Calculated properties

formula; space group; theory; result
monoclinic Hf₄TlC₃Bi; P2₁/m; PBEsol; net moment 0.0 μB per atom
tetragonal Na₈Ag₃Cd; P422; PBEsol; "shear modulus 9 GPa; Young's modulus 23 GPa"